{"formula": "Pd2Pt6Si", "sg": "Immm, orthorhombic", "case": "-0.5% uniaxial deformation along [010]", "xc": "PET-MAD-S 1.6 (machine-learned potential)", "energy difference ΔE with respect to the unstrained lattice [meV/atom]": 0.142, "uniaxial normal stress (compression negative) [GPa]": -0.632}
{"formula": "LuCuO2", "sg": "R-3m, rhombohedral", "case": "-0.8% uniaxial deformation along [1-100]", "xc": "r2SCAN", "energy difference ΔE with respect to the unstrained lattice [meV/atom]": 0.621, "uniaxial normal stress (compression negative) [GPa]": -1.258}
{"formula": "Ta2Co2Al", "sg": "P4/mbm, tetragonal", "case": "+3% biaxial strain in (001), no Poisson relaxation", "xc": "LDA", "remark": "doubtful", "energy difference ΔE with respect to the unstrained lattice [meV/atom]": 36.58}
{"formula": "TlAlPo2", "sg": "I4/mcm, tetragonal", "case": "+4.5% biaxial strain in (001), no Poisson relaxation", "xc": "LDA", "energy difference ΔE with respect to the unstrained lattice [meV/atom]": 24.32, "mean in-plane normal stress in the tension-positive convention [GPa]": 2.496}
{"formula": "FeCo8", "sg": "I4/mmm, tetragonal", "case": "-1% uniaxial deformation along [110]", "xc": "EAM (force field)", "energy difference ΔE with respect to the unstrained lattice [meV/atom]": 0.074, "uniaxial normal stress (compression negative) [GPa]": -0.544}
{"formula": "InAl2As3", "sg": "Imm2, orthorhombic", "case": "+2% uniaxial deformation along [001]", "xc": "SevenNet-0 (machine-learned potential)", "energy difference ΔE with respect to the unstrained lattice [meV/atom]": 1.663, "uniaxial normal stress (compression negative) [GPa]": 1.076}
{"formula": "InGaAl2P2SbAs", "sg": "Cm, monoclinic", "case": "-3% (010) biaxial strain", "xc": "PBEsol", "energy difference ΔE with respect to the unstrained lattice [meV/atom]": 18.14, "mean in-plane normal stress in the tension-positive convention [GPa]": -3.979}
{"formula": "Hf3Rh2PdAl3", "sg": "P-62m, hexagonal", "case": "-2% (0001) biaxial strain", "xc": "PBEsol", "remark": "doubtful", "energy difference ΔE with respect to the unstrained lattice [meV/atom]": 6.069}
{"formula": "chalcopyrite copper gallium sulfide", "case": "+1.5% strain along the [100] axis, no transverse cell relaxation", "xc": "PBEsol", "remark": "doubtful: two programs disagree under PBEsol", "energy difference ΔE with respect to the unstrained lattice [meV/atom]": 1.353}
{"formula": "Ti", "sg": "P6/mmm", "case": "+1.2% shear strain between [11-20] and [1-100]", "xc": "GFN1-xTB (tight binding)", "energy difference ΔE with respect to the unstrained lattice [meV/atom]": 0.450, "σ_shear [GPa]": 0.646}
{"formula": "Ti2Co", "sg": "I4/mmm, tetragonal", "case": "+1.2% uniaxial deformation along [110]", "xc": "PET-OMat-S (machine-learned potential)", "energy difference ΔE with respect to the unstrained lattice [meV/atom]": 0.931, "uniaxial normal stress (compression negative) [GPa]": 1.760}
{"formula": "36H-silicon carbide", "sg": "P3m1, trigonal", "case": "-2.25% biaxial strain in (0001), no Poisson relaxation", "xc": "r2SCAN", "energy difference ΔE with respect to the unstrained lattice [meV/atom]": 21.81, "mean in-plane normal stress in the tension-positive convention [GPa]": -15.80}
{"formula": "CdPb4Se5", "sg": "I4/mmm", "case": "+2% biaxial strain in the (110) plane, other dimensions held", "xc": "GFN1-xTB (tight binding)", "energy difference ΔE with respect to the unstrained lattice [meV/atom]": 11.59, "mean in-plane normal stress in the tension-positive convention [GPa]": 3.228}
{"formula": "Y2C3N6", "sg": "C2/m, monoclinic", "case": "+1% uniaxial deformation along [010]", "xc": "PBEsol", "energy difference ΔE with respect to the unstrained lattice [meV/atom]": 0.354, "uniaxial normal stress (compression negative) [GPa]": 1.042}
{"formula": "B1 cadmium oxide", "case": "-1% (001) biaxial strain", "xc": "PET-OMat-S (machine-learned potential)", "energy difference ΔE with respect to the unstrained lattice [meV/atom]": 1.522, "mean in-plane normal stress in the tension-positive convention [GPa]": -1.793}
{"formula": "ZrCo5NiGe6", "sg": "Cmm2", "case": "+2% biaxial strain in the (010) plane, other dimensions held", "xc": "PBEsol", "remark": "doubtful: two programs disagree under PBEsol", "energy difference ΔE with respect to the unstrained lattice [meV/atom]": 14.38}